First-principles data

Within r²SCAN, ClCsO₃U (space group P2₁/m, No. 11) is found to have a DOS effective mass md* of the conduction band of 19 mₑ, a CB effective density of states at 300 K of 2.1e+21 per cm³, an energy difference between the first and second conduction bands of 0.00 eV, an effective mass (holes) of 6.6 mₑ, a hole DOS mass mdh of 7.6 mₑ and a hole effective density of states (Nv) at 300 K of 5.3e+20 per cm³.

Rb2U3TcO12 (space group R-3m) was studied in r²SCAN, where its DOS effective mass md* of the conduction band equals 7.3 mₑ, its CB effective density of states at 300 K equals 5e+20 per cm³, its E(next same-spin CB) − E(lowest CB) equals 0.03 eV, its energy separation to the opposite-spin conduction band minimum equals 0.04 eV, its effective mass (holes) equals 2.1 mₑ and its hole DOS mass mdh equals 2.5 mₑ.

CdSSeZn (space group P3m1, No. 156) was studied in r²SCAN, where its DOS effective mass md* of the conduction band equals 0.15 mₑ, its CB effective density of states at 300 K equals 1.4e+18 per cm³, its energy difference between the first and second conduction bands equals 1.78 eV, its effective mass (holes) equals 1.0 mₑ, its hole DOS mass mdh equals 1.8 mₑ and its hole effective density of states (Nv) at 300 K equals 6.1e+19 per cm³.

C₉H₁₂Cl₂CuN₄ (space group P1̄, No. 2) was studied in r2SCAN+rVV10, where its DOS effective mass md* of the conduction band equals 12 mₑ, its CB effective density of states at 300 K equals 1.1e+21 per cm³, its E(next same-spin CB) − E(lowest CB) equals 0.01 eV, its energy separation to the opposite-spin conduction band minimum equals 1.88 eV, its effective mass (holes) equals 13 mₑ and its hole DOS mass mdh equals 6.8 mₑ.

Within r2SCAN+U, K₂Ni(SO₄)₂·6H₂O (space group P2₁/c, No. 14) is found to have a DOS effective mass md* of the conduction band of 12 mₑ, a CB effective density of states at 300 K of 1.1e+21 per cm³, an E(next same-spin CB) − E(lowest CB) of 0.00 eV, an energy separation to the opposite-spin conduction band minimum of 0.59 eV, an effective mass (holes) of 10 mₑ and a hole DOS mass mdh of 5.2 mₑ.

Within r²SCAN, F₇TaYb (space group P2₁/m, No. 11) is found to have a DOS effective mass md* of the conduction band of 15 mₑ, a CB effective density of states at 300 K of 1.5e+21 per cm³, an energy difference between the first and second conduction bands of 0.00 eV and an energy separation between the two highest valence bands of 0.00 eV.

Within r2SCAN+rVV10, C12H12N4NiO4 (space group Fddd) is found to have a DOS effective mass md* of the conduction band of 6.4 mₑ, a CB effective density of states at 300 K of 4.1e+20 per cm³, an E(next same-spin CB) − E(lowest CB) of 0.00 eV, a hole DOS mass mdh of 13 mₑ, a hole effective density of states (Nv) at 300 K of 1.2e+21 per cm³ and an energy offset ΔE to the next same-spin valence band of 0.01 eV.

BaSrNb4O12 (space group P4/mmm) was studied in r²SCAN, where its DOS effective mass md* of the conduction band equals 1.7 mₑ, its CB effective density of states at 300 K equals 5.7e+19 per cm³, its energy difference between the first and second conduction bands equals 0.00 eV, its effective mass (holes) equals 2.2 mₑ, its hole DOS mass mdh equals 8.6 mₑ and its hole effective density of states (Nv) at 300 K equals 6.3e+20 per cm³.

Y2OSe2 (space group Ibam) was studied in r²SCAN, where its DOS effective mass md* of the conduction band equals 0.46 mₑ, its CB effective density of states at 300 K equals 7.9e+18 per cm³, its energy difference between the first and second conduction bands equals 1.64 eV, its effective mass (holes) equals 0.46 mₑ, its hole DOS mass mdh equals 0.54 mₑ and its hole effective density of states (Nv) at 300 K equals 1e+19 per cm³.

Within r2SCAN+U, α-CaCr₂O₄ is found to have a DOS effective mass md* of the conduction band of 7.9 mₑ, a CB effective density of states at 300 K of 5.6e+20 per cm³, an E(next same-spin CB) − E(lowest CB) of 0.00 eV, an effective mass (holes) of 11 mₑ, a hole DOS mass mdh of 12 mₑ and a hole effective density of states (Nv) at 300 K of 1.1e+21 per cm³.

Within r2SCAN+rVV10, O₃PbZr (space group R3̄, No. 148) is found to have a DOS effective mass md* of the conduction band of 4.1 mₑ, a CB effective density of states at 300 K of 2.1e+20 per cm³, an energy difference between the first and second conduction bands of 0.35 eV, an effective mass (holes) of 0.99 mₑ, a hole DOS mass mdh of 1.0 mₑ and a hole effective density of states (Nv) at 300 K of 2.6e+19 per cm³.

Cl₇Ga₂K (space group Pna2₁, No. 33) was studied in r2SCAN+rVV10, where its DOS effective mass md* of the conduction band equals 0.62 mₑ, its CB effective density of states at 300 K equals 1.2e+19 per cm³, its energy difference between the first and second conduction bands equals 0.40 eV, its effective mass (holes) equals 20 mₑ, its hole DOS mass mdh equals 13 mₑ and its hole effective density of states (Nv) at 300 K equals 1.2e+21 per cm³.